DFT results

Within r²SCAN, Ti4TaN4 in I4/m (element: N) is found to have an average binding energy of interstitial N of 2.53 eV and a volume expansion upon N insertion of 1.8 %.
Within RPBE, a (114)-oriented surface of α-MgPd3 is found to have an E_ads(H) from RPBE of -0.52 eV.